DFT results

Formula; Space group; Theory; Average DOS within approximately ±0.2 eV of the Fermi level [states/eV per atom]
FeB-type HfSi; Pnma; DFT (r2SCAN); 0.193
Ga₄Sr; I4/mmm, #139; rSCAN; 0.185